First-principles data

According to GGA-PBEsol, polar orthorhombic (Pca21) ZrO2 with Zn on 3.12% of the cation sites and W on 3.12% of the cation sites (stress-free, one quasi-random Zr30ZnWO64 cell, uniform polarization reversal through the tetragonal structure) (remark: not checked against measurements) has a switching barrier of 34.9 meV per formula unit, an energy of the reversed state relative to the start, with the dopants left in place of -0.9 meV per formula unit and a spontaneous polarization (half the charge switched along c) of 53.4 μC/cm².

According to HSE, Au_Si in zinc-blende Si0.5Ge0.5 (chemically ordered alloy, most stable configuration at every charge state) (remark: the spin is unsure; not checked against measurements) has a transition level above valence band (+1/0) of 0.24 eV, a pressure coefficient of the transition level's height above the valence band (+1/0) of 0 meV/GPa and a pressure coefficient of the transition level's depth below the conduction band (+1/0) of -17 meV/GPa.

At the r²SCAN level, Mn replacing Si at the (114)[1-10] STGB in C11b MoSi2 (most favorable segregation site, 1 solute per 0.81 nm²) shows a shortest Mn-Si distance from the solute of 2.21 Å, a shortest Mn-Mo distance from the solute of 2.58 Å, a Bader charge of the Mn solute of 0.04 e, a Hirshfeld magnetic moment of the Mn solute of 2.30 μB and a Voronoi volume of the Mn solute of 12.7 Å³.

According to HISS, Ta_Al in sapphire (alumina) (total magnetic moment 3 μB for q = -1 and 2 μB for q = -2) (remark: one vibration describes it poorly; such values missed their lab check) has a Huang Rhys factor (charge -1, from the geometry of charge -2) of 50, an effective phonon energy (charge -1, along the -1/-2 configuration coordinate) of 45 meV, an effective phonon energy (charge -2, along the -1/-2 configuration coordinate) of 51 meV and an emission width at 0 K (hole capture at charge -2) of 0.60 eV.

At the harmonic transition-state theory on optB88-vdW//rev-vdW-DF2 level, the reaction Al(iPr-amd)* → Al* + iPr-amd* on Al/Cu-terminated θ-CuAl2(101) (iPr-amd: N,N'-diisopropylacetamidinate) (remark: the same calculation in rev-vdW-DF2 missed its lab check on barriers; the saddle has no imaginary mode on a rigid slab; the surface itself rearranges) shows a log10 of the forward rate constant in s⁻¹ (200 °C) of 6.2, a log10 of the forward rate constant in s⁻¹ (300 °C) of 7.2, a log10 of the forward rate constant in s⁻¹ (400 °C) of 7.9 and a log10 of the backward rate constant in s⁻¹ (300 °C, per site at unit coverages) of 9.0.

According to LDA + Kubo-Greenwood on PBEsol geometries, randomly distributed substitutional F on C sites in tantalum carbide (space group Fm-3m, #225) (C-site fraction 24%, overall site fraction 12.0/100, no phonons, direction-averaged) (remark: the lattice partly rebuilt itself on relaxing) has a residual resistivity of 149 μΩ cm and a residual resistivity per defect concentration of 12 μΩ cm per % of sites.

According to r2SCAN+rVV10, an N atom (in a molecule with no bond to the surface; bonded to 2 C and Si) of intact adsorbed SiMe3(NMe2) on Ru(0001)-(1×1)-H with H in all fcc hollows (surface coverage 0.99 nm⁻²) has a bond length N-C of 1.45 Å, a bond length N-Si of 1.76 Å and a height above the adsorbate-free surface's top heavy atom of 3.6 Å.

At the r2SCAN+rVV10//rev-vdW-DF2 level, SiHI2* dissociation to SiHI* + I* over Si-terminated HfSi(210) (lattice constants b < c < a) (remark: not checked against measurements; an adsorbate has partly split) shows a reaction energy (each species adsorbed separately) of -0.30 eV.

According to r2SCAN+rVV10, an O dangling bond (backed by two Al) near the interface of amorphous Al2O3 on monolayer MoS2 (1.6 Å into the amorphous Al2O3 from interface 1, total charge 0, reaction: O-H + H′2 → O-H′ + HH′) (remark: one path at one site in one model; an end point may not be fully relaxed; more than one step, with one saddle converged; the path dips below its start; not checked against measurements) has a forward barrier of 1.51 eV.

According to r²SCAN, InGaZnO4 (R3m) with Pb on 6.25% of the Zn sites (7.7×10²⁰ cm⁻³) (crystal with Ga and Zn in separate layers, periodic array of neutral dopants, at the undoped r2SCAN lattice, site symmetry m) (remark: not checked against measurements) has a mean nearest-neighbor distance of Pb of 2.295 Å, a shortest nearest-neighbor distance of Pb of 2.268 Å, a longest nearest-neighbor distance of Pb of 2.305 Å, a displacement of Pb from the lattice site of 0.07 Å, a mean nearest-neighbor distance of the replaced atom in the undoped host of 1.987 Å and a mean linear lattice strain if the cell were freed of 0.385 %.

At the HSE06-D3(BJ)//r2SCAN+rVV10 level, the etch reaction 1/2 Sc2O3(s) + 3 Hhfac(g) → Sc(hfac)3(g) + 1.5 H2O(g) of bulk Sc2O3 (space group Ia-3) (remark: only r2SCAN+rVV10 has a lab check's verdict; the last uptake includes an O atom's return to its site) shows an overall reaction energy per atom removed of -0.29 eV.

According to HSE, an O vacancy with added 2 H near the interface of SiO2 on Si(001) (model 2) (0.2 Å into the a-SiO2 from interface 1) (remark: one site in one model; not checked against measurements) has a binding energy (positive if bound) relative to 2 separate atoms of interstitial H 5.3 Å into the amorphous SiO2 (Fermi level at the VBM of Si) of 2.89 eV, a binding energy (positive if bound) relative to 2 separate atoms of interstitial H 5.3 Å into the amorphous SiO2 (Fermi level at mid-gap of Si) of 4.01 eV and a binding energy (positive if bound) relative to 2 separate atoms of interstitial H 5.3 Å into the amorphous SiO2 (Fermi level at the CBM of Si) of 4.27 eV.